First-principles data

* AuScSrTe$_3$ [P2$_1$/m]: r2SCAN with spin–orbit coupling (remark: The undoped crystal's own electrons and holes change the coefficient by 10 μV/K or more up to 10¹⁹ per cm³ at 600 K and up to 10¹⁹ at 900 K, and the second set's often at heavier doping and lower temperature too. Those values hang on the gap, and on giving electrons and holes the same relaxation time. r2SCAN usually makes a gap too narrow. HSE06 gives these bands a gap of 0.57 eV) electrical conductivity divided by relaxation time (undoped, third-best conducting axis, 300 K) 0.0049 ×10¹⁸ per Ω m s, electrical conductivity divided by relaxation time (undoped, third-best conducting axis, 600 K) 0.12 ×10¹⁸ per Ω m s, electrical conductivity divided by relaxation time (undoped, third-best conducting axis, 900 K) 0.41 ×10¹⁸ per Ω m s
* CuS$_4$SbSn [Imma]: r²SCAN average phonon frequency ⟨ω⟩ 172 1/cm, Debye temp. (from avg. phonon frequency) 331 K, largest phonon band gap 0 1/cm, zero-point energy correction 32.1 meV/atom, specific heat c$_v$ at 298 K 0.377 J g⁻¹ K⁻¹